Computed values

Task: estimate the HSE06 result for AsF5KORb in Imm2.
Answer: calculated energy band gap 5.47 eV